Hf₂CuSi₄ in Cmcm, (001) surface plane, 7.3 Å film by HISS → theoretical bandgap energy 0.0 eV
Co₂Ni in I4₁/amd by PBEsol+DMFT → largest paramagnetic-state d-shell local moment at long times 0.920 μB, largest instantaneous d-shell magnetic moment 1.647 μB, quasiparticle mass enhancement factor m*/mb 2.413
Ge₂SbS₃ in P1̄, substitutional Se impurity at the Sb site, 1 in 6 by r²SCAN+rVV10 → lattice parameter a 3.537 Å, b 7.495 Å, unit-cell parameter c 10.59 Å, ⟨dNN⟩ (dopant site, 2-fold coordination) 2.288 Å, lattice volume change on a per-atom basis -0.524 %
Ir₃Zn in P6̄m2, (112̄0) surface plane, 6.8 Å film by PBEsol → work function 4.7 eV
SrZrAs₂O₈ in C2/m by MACE-MPA-0 (machine-learned potential) → atomic volume 16 Å³ per atom
Au₂Zn₃Sn₂ in P6₃/mmc, substitutional In impurity at the Sn site, 1 in 12 by SevenNet-0 (machine-learned potential) → energy of substitution -0.2 eV
Zr2Ir2CoNiAl2 in P-4m2, Ag substituting for Ni, 1 in 4 by PBEsol+DMFT → largest paramagnetic-state d-shell local moment at long times 0.823 μB, largest instantaneous d-shell magnetic moment 1.558 μB
ordered GeS₀.₄Se₀.₄Te₀.₂ in R3m by HSE06 → lattice parameter a 3.916 Å, unit-cell parameter c 52.28 Å, mass per unit volume 5.114 g/cm3, ⟨dNN⟩ 2.625 Å, minimum nearest-neighbour distance 2.547 Å
Zr₅NbB₅ in C2/m by MACE-MPA-0 (machine-learned potential) → elastic-constant Debye temperature TD 496.8 K
LaCuCoP₂ in I4̄m2, (100) surface plane, 5.9 Å film by PBEsol → density of states within about 0.2 eV of the Fermi energy 0.700 states/eV per atom, electron spin polarization in an energy window around EF -1.56 %, maximum spin magnetic moment on a single atom 0.722 μB
Pb₆CdTe₇ in I4/mmm, neutral vacancy on the Te sublattice (site 2 of 4), 28-atom cell, from the pure elements by HSE06 (remark: doubtful: it includes the strain energy of another functional's geometry) → E_form 2.3 eV
LaAuS₂ in C2/m, (010) surface plane, 9.2 Å film by PBEsol+D3(BJ) (remark: doubtful: it includes the strain energy of another functional's geometry) → surface energy σ 0.8 J/m^2
La₆Sc₃Pd₂Ir₁₀Sb₉ in P2, far pair by HSE12s → density of states within about 0.4 eV of the Fermi energy 0.444 states/eV per atom
La₃NiInSbS₆ in P1, close pair by r²SCAN+rVV10 (remark: not the ground state) → total magnetic moment per cell 4 μB, maximum spin magnetic moment on a single atom 1.404 μB
SnPt₂STe₅ in Cm by r²SCAN+D3(BJ) → heat of formation -0.3 eV atom⁻¹
MgLa₃Al in Cmcm, (001) surface plane, 5.4 Å film by HSE06 (remark: doubtful: it includes the strain energy of another functional's geometry) → surface energy σ 0.8 J/m^2
Ag₂CuAl₂ in R3̄m, (101̄1) surface plane, 9.9 Å film by r2SCAN (remark: doubtful: the cells may differ in a second way, such as a distortion that only some of them made, so their differences needn't come from the stated change) → surface energy σ 1.0 J/m^2
Pt₂PdAl in P4/mbm, substitutional Ir impurity at the Pt site, 1 in 16 by PBEsol → lattice parameter a 5.302 Å, unit-cell parameter c 4.140 Å, ⟨dNN⟩ (dopant site, 13-fold coordination) 2.783 Å, lattice volume change on a per-atom basis -0.170 %
Ca₂MnPt₄Ga₃ in P4̄m2, neutral Ca antisite on the Pt site (site 2 of 3), 30-atom cell, from the pure elements by MACE-MPA-0 (machine-learned potential) → E_form 1.7 eV
2H-WTe₂, substitutional Al impurity at the W site, 1 in 8 by r²SCAN+rVV10 (remark: doubtful: the moment doesn't fit the electron count, so bands are partly filled on this k-mesh) → total magnetic moment per cell 0.778 μB, maximum spin magnetic moment on a single atom 0.163 μB
CaLaPt₄ in F4̄3m, substitutional Pd impurity at the Pt site, 1 in 16 by r2SCAN → density of states within about 0.4 eV of the Fermi energy 0.561 states/eV per atom
Mn₂Ge in I4/mmm, (001) surface plane, 12.3 Å film by v2-sregTM → theoretical bandgap energy 0.0 eV
Al₄NP₂Sb in Pmm2 by PBEsol → density of states within about 0.4 eV of the Fermi energy 0.133 states/eV per atom
La₂GeMoO₈ in I4̄, neutral vacancy on the La sublattice (site 2 of 2), 24-atom cell by LDA → theoretical largest energy gap near the Fermi level 2.791 eV, theoretical energy gap between occupied and unoccupied states 0.000 eV